Simulation summary

With B3LYP-D4/C-PCM, we obtain for the third transition state in the aqueous cleavage of the Si-P bond of SiF3-PH2 (a cluster model of phosphorus-doped silicon) by HF2⁻ (3 further explicit waters, etchant at 1 mol/L, associative path; at this point: 2 H transfers) an internuclear distance of the scissile Si–P bond to the leaving group of 2.397 Å and an unsigned wavenumber of the imaginary mode of 491 cm-1.